crystal & symmetry & case & method & result \\
\hline
tetragonal Ti₃Mo₂Zn intermetallic & P4/mmm & - & r²SCAN & near-Fermi-level density of states (DOS, window half-width ≈ 0.2 eV) 1.124 states/eV per atom; free-carrier plasma energy averaged over all directions 5.216 eV; in-plane Drude plasma frequency 5.676 eV; intraband plasma energy for polarisation parallel to the c axis 4.148 eV; product of resistivity and electron mean free path, averaged over directions 7.661 10⁻¹⁶ Ω m²; ρ_0λ within the basal plane 6.349 10⁻¹⁶ Ω m² \\
Si3CSn2 & Imm2 & +1.5% biaxial strain in the (100) plane, other dimensions held & rVV10 & near-Fermi-level density of states (DOS, window half-width ≈ 0.2 eV) 0.168 states/eV per atom \\
orthorhombic InB₃PSb₃ & Pmm2 & - & GGA-PBEsol & near-Fermi-level density of states (DOS, window half-width ≈ 0.2 eV) 0.277 states/eV per atom \\
orthorhombic CaAu₂ intermetallic & Imma & - & r²SCAN & near-Fermi-level density of states (DOS, window half-width ≈ 0.2 eV) 0.295 states/eV per atom \\
V5Os & Cmmm & - & TPSS & near-Fermi-level density of states (DOS, window half-width ≈ 0.2 eV) 1.006 states/eV per atom \\
trigonal Lu₃GeS₂ & P3̄m1 & - & r²SCAN & near-Fermi-level density of states (DOS, window half-width ≈ 0.2 eV) 0.254 states/eV per atom; free-carrier plasma energy averaged over all directions 4.115 eV; in-plane Drude plasma frequency 4.320 eV; intraband plasma energy for polarisation parallel to the c axis 3.669 eV; product of resistivity and electron mean free path, averaged over directions 21.48 10⁻¹⁶ Ω m²; ρ_0λ within the basal plane 19.48 10⁻¹⁶ Ω m² \\
orthorhombic PbZnCu₂S₂Se₂ & Fmm2 & - & optB88-vdW & near-Fermi-level density of states (DOS, window half-width ≈ 0.2 eV) 0.391 states/eV per atom; Voigt–Reuss–Hill shear modulus 17.82 GPa; polycrystalline Young's modulus (Hill) 48.24 GPa; polycrystalline Poisson's ratio ν (Hill average) 0.354; longitudinal wave speed c_L in a polycrystal 3.779 km/s; v_t (polycrystal) 1.798 km/s \\
rhombohedral ordered Sn₀.₃₇₅Ge₀.₃₇₅Si₀.₂₅ & R3m & - & r²SCAN & near-Fermi-level density of states (DOS, window half-width ≈ 0.2 eV) 0.133 states/eV per atom \\